First-principles data

- RhCoNiAl3 (space group #99), Pt_{Rh}, 1 in every 4 substituted: SCAN+rVV10 (remark: doubtful) M_tot per cell 3.572 μB
- ZrTi2Sn2S10 (space group P3m1), N substituting for S (site 6 of 10), 1 in 30: r2SCAN+D3(BJ) calculated widest band gap in the vicinity of the Fermi level 0.592 eV, calculated energy separation between the highest filled and lowest empty states 0.592 eV
- Hf2VC3 (space group I4/mmm): r²SCAN density of states within about 0.2 eV of the Fermi energy 0.356 states/eV per atom
- EuCoRuSi2 (space group #119): GGA-PBEsol density of states within about 0.4 eV of the Fermi energy 1.595 states/eV per atom, spin polarisation of the electronic states near the Fermi level 69.82 %, Voigt–Reuss–Hill shear modulus 83.05 GPa, modulus of elasticity (Hill average) 205.1 GPa, maximum atom-resolved spin moment 6.622 μB, formation energy referenced to the I4/mmm phases of EuRu2Si2 and EuCo2Si2 2.416 meV atom⁻¹